Computed values

When an isolated GaN(110) slab of 10 cation planes built from the B1 (Fm-3m) phase (without adsorbed species) is calculated with LDA on r2SCAN+rVV10 geometries (remark: not checked against measurements; it may have no barrier to the lower form; only metastable), the surface energy (mean of both faces) is 2.1 J/m², the energy relative to the bulk wurtzite (P63mc) phase is 1202.7 meV per cation and the magnitude of the difference between its faces' vacuum levels is 0.00 eV.
We ran r2SCAN+rVV10 on the reaction RuCp2 → C10H9Ru* + H* (by C-H scission; RuCp2 = bis(cyclopentadienyl)ruthenium) on bare Pt(111) surface (surface cell area 1.07 nm²) (remark: this method missed its lab check on barriers; a higher saddle may lie on the way; its electronic state is in doubt) and found that its transition-state energy (relative to the separated reactants) is -1.48 eV.
We ran HSE06 on r2SCAN geometries on a Ga atom (bonded to 5 O; 3.17 Å from the defect) at an O vacancy holding one H (charge -1; as H on metal; the missing O was bonded to 3 Ga; nearest metals Ga at 1.5 Å, Ga at 1.7 Å, Ga at 2.1 Å, Ga at 3.2 Å and Ga at 3.4 Å) in a-GaZnO (Ga:Zn = 5:1) (remark: such values missed their lab check; a learned potential made the glass; metals trap two of the electrons, and in HSE06 such forms are almost never as stable as charge +1) and found that its quadrupole coupling C_Q of ⁷¹Ga is 20.5 MHz.
We ran RPBE on W at the Σ5 (210)[001] symmetric tilt grain boundary in bcc Mo (1.13 solute atoms per nm²) (remark: the same calculation in r2SCAN missed its lab check; the solute's site lies off the boundary plane) and found that its segregation energy from its most stable site in bulk Mo (negative if bound) (most stable site) is -0.01 eV.
We ran r2SCAN+rVV10 on the etch step (*Si)2(*SiF)SiF + HF(g) → (*Si)2SiF2 + *SiHF (HF breaking the Si-Si dimer bond; doped with As; As in place of a subsurface Si, two bonds from the site) on F-Si(100) surface (2×1, 1 F on each dimer atom) (cell area 1.18 nm²) (remark: a state is metallic, and so sensitive to the k-mesh; for very heavy doping, and the dopant's effect is uncertain by about 0.1 eV) and found that its zero-point correction to the reaction energy (from the separated reactants to the product) is 0.04 eV.
We ran r2SCAN ΔSCF on r2SCAN+rVV10 geometries on a C atom (bonded to 3 H and C; 3.3 Å above the adsorbate-free surface's top heavy atom; one of 3 alike) of intact adsorbed Si(OEt)4 on bare RuAl(110) (coverage 1.00 per nm²) (remark: its lab check passed, but had no case like this; at best metastable, as a reacted form is lower) and found that its core-level C 1s binding energy (from the Fermi level, calibrated to one measured line) is 284.81 eV.
We ran r²SCAN on O in an interstitial position neighboring F in an interstitial position in zinc blende SiGe (an ordered alloy, charge -1, Cs symmetry, local vibrational mode: the 2nd highest of 7 found about its light atoms) (remark: the defect has a further local mode, which wasn't calculated) and found that its harmonic wavenumber is 564 cm-1, its harmonic wavenumber (64-site cell, one k-point) is 554 cm-1 and its harmonic wavenumber (¹⁸O in place of ¹⁶O at the defect's O) is 543 cm-1.
When the gas-phase protolysis Ru(CH3)Cp(CO)2 + HI → RuCpI(CO)2 + CH4 is calculated with r2SCAN-D4//ωB97X-D3(BJ) (remark: the same calculation in ωB97M-V missed its lab check on transition metals' reaction enthalpies), the reaction enthalpy at 298 K is -141.2 kJ/mol.